Q: What does harmonic transition-state theory on RPBE//rev-vdW-DF2 give for the reaction SiF3* → SiF2* + F* on Co/Si-terminated CoSi(100)?
A: The 200 °C forward rate constant, log10(k/s⁻¹) is 4.1, the 300 °C forward rate constant, log10(k/s⁻¹) is 5.6, the 400 °C forward rate constant, log10(k/s⁻¹) is 6.6 and the log10 of the site-normalized backward rate constant in s⁻¹ at unit coverages, 300 °C is 9.6.

Q: What does vdW-DF2 give for Br₂ on unpassivated, bare W(110) (coverage 0.88 per nm², reacted: split into 2 × Br (on W), 1 Br-Br bond opened)?
A: The shortest Br-W bond length between adsorbate and surface is 2.73 Å.

Q: What does optB88-vdW//rev-vdW-DF2 give for CHC(O)O(ads) → CO₂(ads) + CH(ads) on Ru(101̄1) (remark: the same calculation in rev-vdW-DF2 missed its lab check)?
A: The energy barrier for the surface reaction from the adsorbed initial state is 0.69 eV.

Task: estimate the r2SCAN+rVV10 result for one Ar atom in a-ZrO₂ (passing through a ring of 5 Zr and 5 O at one periodic cell's bottleneck, centred 1.39 Å from the nearest atom of the undisturbed structure, closest contact 2.55 Å between Ar of the gas and O of the glass) (remark: a learned potential made the glass; bonds of the glass change; a lower path may be missing).
Answer: distance covered in the barrier-crossing hop 2.2 Å, maximum displacement of any glass atom between the initial and final states of the hop 2.3 Å, single-hop migration barrier from the shallower site (coarser settings) 1.52 eV and barrier height of that single hop above the lower of its two minima, at coarser numerical settings 1.62 eV